Computed values

| Formula | Symmetry | System | Theory | Remark | Result |
|---|---|---|---|---|---|
| Pd3Ni | P63/mmc | (0001) surface, 8.8 Å film | SCAN+rVV10 | doubtful: the cells may be in different spin or electronic states, so their differences needn't come from the stated change | N(E) within ~0.2 eV of EF 0.935 states/eV per atom; spin polarisation near the Fermi level -52.93 % |
| BeZn6S4Te3 | Cm | neutral Te vacancy (next to 2 Be and 2 Zn), 28-atom cell, from the pure elements | SCAN+rVV10 | doubtful: it includes the strain energy of another functional's geometry | defect formation energy 3.40 eV |
| MgCaGe | Pnma, #62 | - | HSE06 | - | E_f -0.61 eV/atom |
| MgCaAsO4F | C2/c, #15 | Bi-for-Ca substitution, 1 in 4 | r2SCAN | - | total spin magnetic moment of the cell 1 μB; largest on-site spin moment 0.270 μB |
| WTi2ZrN2 | Amm2, #38 | - | r2SCAN | - | N(E) within ~0.2 eV of EF 0.525 states/eV per atom |
| Cd2Pb2S3Te | P1, #1 | neutral F interstitial defect, 32-atom cell, from the pure elements | r2SCAN+rVV10 | - | defect formation energy -2.53 eV |
| TcCs2Br6 | - | film with its surfaces parallel to the (110) planes, about 11 Å thick (on the ordered crystal's own axes) | PBEsol | - | N(E) within ~0.2 eV of EF 1.496 states/eV per atom |
| (110)-oriented Al2RhRu surface | Fm-3m, #225 | 8.4 Å film | PBEsol | - | N(E) within ~0.2 eV of EF 0.557 states/eV per atom |
| Sn4SbP2 | R-3m | - | PBEsol | - | N(E) within ~0.4 eV of EF 0.381 states/eV per atom |
| Cu2CaSrP2 | P-3m1, #164 | - | PET-MAD-S 1.6 (machine-learned potential) | - | Hill-averaged shear modulus GH 49.38 GPa; E_Hill 119.9 GPa; second-order elastic constant C11 159.4 GPa; second-order elastic constant C12 33.98 GPa; second-order elastic constant C13 38.21 GPa; second-order elastic constant C33 102.1 GPa |
| SnCaS2 | P4/nmm, #129 | Pb-for-Sn substitution, 1 in 8 | LDA | - | calculated largest Eg near the Fermi energy 0.454 eV; calculated occupied-unoccupied gap 0.454 eV |
| CrMoV2 | P4/mmm, #123 | - | r2SCAN | - | volume per atom 13.2 Å³/atom |
| NiC2N2S2 | C2/m, #12 | neutral C self-interstitial, 42-atom cell | vdW-DF | - | total spin magnetic moment of the cell 10 μB; largest on-site spin moment 1.334 μB |
| Sn3GaAg4Sr2 | C222, #21 | - | PBEsol | doubtful: the k-mesh, or the interpolation on it, may be too coarse | a-axis length 6.372 Å; lattice parameter b 6.405 Å; c-axis lattice parameter 11.65 Å |
| CuNiLaSi2 | - | film with its surfaces parallel to the (100) planes, about 8 Å thick (on the ordered crystal's own axes), with Au for the outermost Cu | HSE06 | - | N(E) within ~0.2 eV of EF 0.441 states/eV per atom |
| NbMoS2Se2 | P-6m2 | W substituting for Mo, 1 in 4 | LDA | doubtful: the cells may differ in a second way, such as a distortion that only some of them made, so their differences needn't come from the stated change | N(E) within ~0.4 eV of EF 0.455 states/eV per atom |